Computed values

When In4Ga2P3Bi3 in Pmm2 is calculated with r²SCAN, the average volume per atom is 30 Å3/atom.